| Formula | Space group | measured | Method | Remark | Energy of formation [eV per atom] |
|---|---|---|---|---|---|
| tetragonal strontium carbide | - | formation enthalpy -18 kcal/mol (298 K) | revPBE | - | 0.00 |
| LaSbS2Br2 | P21/c | - | DFT-LDA | - | -1.35 |
| SrMn2As2 | P-3m1 | - | RPBE | - | -0.60 |
| Nb3CuO8 | P21/c | - | BLYP | - | -2.50 |
| Zn2MoO7Se | P21 | - | BLYP | it relaxed far from the starting structure | -1.58 |
| K4Si23 | Pm-3n | - | r²SCAN | - | -0.03 |
| filled skutterudite Ru4EuSb12 | - | - | revPBE+D3 | - | -0.35 |
| Cd4As2Br3 | Pa-3 | - | GGA-PBE | - | -0.52 |